First-principles data

Task: estimate the RPBE result for interstitial H at the Σ5 (310)[001] symmetric tilt grain boundary in θ-CuAl2 (one segregated atom for every 0.91 nm² of boundary) (remark: not checked against measurements).
Answer: Rice-Wang change in the work of separation per solute atom (negative if embrittling) (solute at its most stable site on either fracture surface) -0.65 eV

Q: What does PBEsol give for Re at the coincidence interface of Mo(110) with Al-terminated α-Al2O3(0001) (one solute atom per 0.77 nm², matched at 11:4 surface cells, rotated by 7.1°, Al2O3 strained by 2.4% and -3.9%) (remark: the same calculation in r2SCAN missed its lab check; an idealized interface, with no sites tried inside the Al2O3; the cell's two interfaces act on each other across the thin layer)?
A: The Rice-Wang change in the work of separation per solute atom (negative if embrittling) (solute on the Mo fracture surface) is 0.19 eV.

Q: What does RPBE give for Cl substituting for Al at the metastable form of the coincidence interface of Al3Sc(111) with N-terminated wurtzite AlN(000-1) (areal solute density 1/1.16 nm⁻², commensurate 4:13 surface cells, θ = 13.9°, ε(AlN) = 3.2%, 3.2%) (remark: the same calculation in r2SCAN missed its lab check; an idealized interface, with no sites tried inside the AlN; the clean interface may be only metastable; the fracture surfaces are metastable; the conductor would break within itself first)?
A: The Rice-Wang change in the work of separation per solute atom (negative if embrittling) (solute on the Al3Sc fracture surface) is -2.33 eV.

Task: estimate the PBEsol result for S substituting for Co at the Σ9 (221)[1-10] symmetric tilt grain boundary in fluorite CoSi2 (one solute atom per 1.27 nm²) (remark: not checked against measurements).
Answer: Rice-Wang change in the work of separation per solute atom (negative if embrittling) (solute at its most stable site on either fracture surface) -2.23 eV

Q: What does r²SCAN give for Ag substituting for Al at the Σ3 (112)[1-10] symmetric tilt grain boundary in CsCl-type NiAl (one solute atom per 0.80 nm²) (remark: not checked against measurements)?
A: The Rice-Wang change in the work of separation per solute atom (negative if embrittling) (solute at its most stable site on either fracture surface) is -0.51 eV, the change in the work of separation per area (solute at its most stable site on either fracture surface) is -0.10 J/m² and the free-surface segregation energy from a substitutional site in bulk NiAl (negative if bound) (solute at its most stable site on either fracture surface) is -0.91 eV.

Q: What does r²SCAN give for C in hcp Ru at the symmetric tilt grain boundary with boundary plane (11-24) and rotation axis [1-100] (one segregated atom for every 0.65 nm² of boundary) (remark: only its sign was checked against measurements; the host has moments that may be an artifact)?
A: The Rice-Wang change in the work of separation per solute atom (negative if embrittling) (solute left where the cleavage finds it) is -0.25 eV and the change in the work of separation per area (solute left where the cleavage finds it) is -0.06 J/m².

Q: What does r²SCAN give for an interstitial B atom at the commensurate interface between the Si-terminated (111) surfaces of CoSi2 and 3C-SiC (areal solute density 1/1.10 nm⁻², commensurate 9:13 surface cells, θ = 13.9°, ε(SiC) = 1.5%, 1.5%) (remark: this method missed its lab check; an idealized interface, with no sites tried inside the SiC; includes a transfer of charge that parted faces wouldn't have)?
A: The Rice-Wang change in the work of separation per solute atom (negative if embrittling) (solute on the SiC fracture surface) is 0.02 eV and the change in the work of separation per area (solute on the SiC fracture surface) is 0.00 J/m².

Q: What does RPBE give for Cu substituted for W at the (211) twin boundary of C11b-type WSi2 (one segregated atom for every 0.85 nm² of boundary) (remark: not checked against measurements)?
A: The Rice-Wang change in the work of separation per solute atom (negative if embrittling) (solute at its most stable site on either fracture surface) is -1.61 eV.

Q: What does r²SCAN give for O at the Σ5 (210)[001] symmetric tilt grain boundary in bcc W (one solute atom per 0.90 nm²) (remark: only its sign was checked against measurements)?
A: The Rice-Wang change in the work of separation per solute atom (negative if embrittling) (solute left where the cleavage finds it) is -2.05 eV and the change in the work of separation per area (solute left where the cleavage finds it) is -0.37 J/m².

Q: What does PBEsol give for substitutional P at the Ru site of the Σ5 (310)[001] symmetric tilt grain boundary in CsCl-type RuAl (one segregated atom for every 0.84 nm² of boundary) (remark: not checked against measurements)?
A: The Rice-Wang change in the work of separation per solute atom (negative if embrittling) (solute at its most stable site on either fracture surface) is -1.64 eV.

Task: estimate the RPBE result for Cl impurity at the Σ5 (310)[001] symmetric tilt grain boundary in face-centered cubic Rh (one segregated atom for every 0.91 nm² of boundary) (remark: only its sign in r2SCAN was checked against measurements).
Answer: Rice-Wang change in the work of separation per solute atom (negative if embrittling) (solute left where the cleavage finds it) -3.65 eV

Q: What does RPBE give for C at the Ir(111)/TiN(111) coincidence interface with N-terminated TiN (areal solute density 1/1.02 nm⁻², commensurate 16:13 surface cells, θ = 13.9°, ε(TiN) = 0.8%, 0.8%) (remark: the same calculation in r2SCAN missed its lab check; an idealized interface, with no sites tried inside the TiN)?
A: The Rice-Wang change in the work of separation per solute atom (negative if embrittling) (solute on the Ir fracture surface) is -1.16 eV.